When a pair made of S substituting for O and W substituting for Hf in m-hafnium dioxide (charge -1, spin 3/2, on the O site with 3 Hf at a mean 2.08 Å, about C1 symmetry, nucleus: W with 5 O at 2.02 to 2.20 Å and 1 S at 2.29 Å, part of the defect and with the most spin) is calculated with HSE06 (remark: transition-metal guests' couplings missed their lab check; much of the isotropic part may be the PAW potential's error; the PAW potential made test molecules' isotropic parts too large; the orbital term is left out, and may be large; the isotropic part lacks core polarization; in a test radical the isotropic part was over 25% off the all-electron value), the tungsten-183 principal hyperfine parameter of least magnitude is -134 MHz, the ¹⁸³W A-tensor principal component with the second-largest absolute value is -139 MHz and the largest-magnitude ¹⁸³W HFC principal component is -139 MHz.